At the DFT-r2SCAN level, Mg3AgAu (C2/m) shows a density of states at the Fermi level of 0.29 per eV per atom.
According to DFT-HSE06, copper magnesium manganese oxide (Cu₃MgMn₄O₁₂) (Im3̄, cubic) has a calculated bandgap energy of 1.36 eV.
According to DFT-r2SCAN, Sr₂Au₃Zn₄Sn intermetallic (P4̄m2, tetragonal) has a ΔEf of -0.52 eV atom⁻¹.
At the r²SCAN+rVV10 level, the 119Sn Mössbauer effect in barium tin sulfide (BaSnS₂) (P2₁/c, monoclinic) shows a Sn isomer shift relative to CaSnO₃ or SnO₂ of 2.86 mm/s, a Mössbauer quadrupole splitting of tin of 1.57 mm/s, a principal component of the electric field gradient at the tin site of -18.6 ×10²¹ V/m² and a Sn-site field-gradient asymmetry parameter of 0.32.
At the r²SCAN + spin-orbit coupling level, YAtCl₂ (C2/m, monoclinic) shows a r²SCAN bandgap including SOC of 2.72 eV.
According to DFT-r2SCAN, TiCoPdZn intermetallic (P4mm, tetragonal) has an ε2^inter(0.5 eV) of 44, an ε2^inter(0.75 eV) of 22, an ε2^inter(1 eV) of 22, an ε2^inter(1.25 eV) of 17, an ε2^inter(1.5 eV) of 21 and an ε2^inter(2 eV) of 25.
At the r²SCAN+rVV10 level, AsTeCl (P3m1, trigonal) shows an energy offset between the first and second valence bands of 0.93 eV.
According to r²SCAN+U shifted to the HSE06 gap, Sr2MnGaO5 (Ima2) has a n(0) of 1.94, an electronic part of the relative permittivity (εel) of 3.77, a real refractive index (589 nm) of 2.00, a long-wavelength birefringence of 0.094, a birefringence value (Δn) at λ = 589 nm of 0.127 and a νd of 21.